Calculated properties

We ran HSE06 on TaRhSi in Pnma and found that its computed band gap is 0.00 eV.
When NiAu2In in I4/mmm is calculated with HSE06, the computed band gap is 0.00 eV.
We ran HSE12s on a (100) slab of Co3Si (about 8 Å thick, with nickel in place of the outermost cobalt) and found that its computed band gap is 0.00 eV.
When the TiTa4Mo5(110) surface in P4/mmm (9.0-Å-thick slab) is calculated with HSE03, the computed band gap is 0.00 eV.
We ran GGA-PBEsol on the AuCu5Sn6(11-20) surface in P-31m (3.6-Å-thick slab) and found that its computed band gap is 0.00 eV.
We ran HSE06 on the (101) surface of Ta2Rh2In in I4/mmm (9.3 Å film) and found that its computed band gap is 0.00 eV.
We ran r²SCAN on RuPt5Ag4Cu4 in P1 and found that its computed band gap is 0.00 eV.
When the PtAu8(001) surface in I4/mmm (6.1-Å-thick slab) is calculated with r²SCAN, the computed band gap is 0.00 eV.
We ran HSE06 on the Sr3NiAg(010) surface in C2/m (8.2-Å-thick slab) and found that its computed band gap is 0.00 eV.
We ran HSE06 on the PbSn2S2Se(001) surface in Cmc21 (8.8-Å-thick slab) and found that its computed band gap is 1.41 eV.
When the MgZrRh(100) surface in P4/nmm (6.5-Å-thick slab) is calculated with HSE06, the computed band gap is 0.00 eV.
We ran HISS+SOC on LaScNiP2 in P63mc (remark: doubtful: the gap is so narrow that the bands may be crossed or inverted) and found that its computed band gap is 0.14 eV.